Computed values

[CCSD(T)//ωB97X-D3(BJ)] the gas-phase ion-pair formation e⁻ + SbCl2I → SbCl2⁺ + I⁻ + e⁻ (remark: not checked against measurements): Eth (thermochemical, 0 K) = 7.44 eV
[CCSD(T)//ωB97X-D3(BJ)] CHF2CH2CF2⁺ formation from gas-phase CF3CH2CHF2 (e⁻ + CF3CH2CHF2 → CHF2CH2CF2⁺ + F + 2e⁻), parent molecule: 1,1,1,3,3-pentafluoropropane: Eth (thermochemical, 0 K) = 13.42 eV